## MgHfIrRh (F-43m, cubic)
DFT-LDA results
mean atomic volume: 15.3 Å³ per atom

## LaAgSi (I41md, tetragonal)
rMS-RPBEl results
ΔHf: -0.53 eV/atom